## amorphous oxide with a metal composition of In:Ga:Zn = 10:1:1, O atom (bonded to 4 In; 3.49 Å from the defect) at interstitial H (charge -1; as a hydroxyl; nearest metals In at 2.6 Å, In at 2.6 Å, In at 2.8 Å, In at 2.9 Å and In at 3.0 Å)
r2SCAN meta-GGA results
remark: such values missed their lab check; a learned potential made the glass; it may ionize in a larger cell; metals trap two of the electrons, and in HSE06 such forms are almost never as stable as charge +1; includes a lasting rearrangement of the glass
¹⁷O quadrupole coupling C_Q (eQV_zz/h): -1.80 MHz
quadrupolar asymmetry parameter ηQ: 0.77

## In3AlAs4 (P-43m), interstitial Mo, an ordered alloy
r2SCAN+rVV10 with HSE06 band edges results
remark: a lower state may be missing; a charge may not be stable; a further charge may be stable
q_max (stable charge states): 3 e

## Ru(0001), with a full layer of H in fcc hollows, reaction MoCl5 → MoCl4* + Cl*, 1.01 nm² cell
RPBE//r2SCAN+rVV10 results
remark: r2SCAN+rVV10 missed its lab check on barriers; crowded by its periodic images; the adsorbed molecule is an ion
energy barrier with respect to the adsorbed state: 0.82 eV

## amorphous oxide with a metal composition of In:Ga:Zn = 3:1:2, O vacancy (charge +1; the missing O was bonded to 3 In; nearest metals In at 2.1 Å, In at 2.3 Å, In at 3.0 Å, Zn at 3.4 Å and Zn at 3.4 Å)
LAK on r2SCAN geometries results
remark: not checked against measurements; a learned potential made the glass; it may ionize in a larger cell; this form is never the stable one in HSE06
standard deviation of the full EPR spectrum due to In, Ga and H hyperfine splittings: 451.2 mT
standard deviation σ of the entire In, Ga and H hyperfine pattern in ESR after removing the nucleus with the largest contribution: 42.6 mT
normalized participation ratio of the spin density (~170-atom cell): 0.036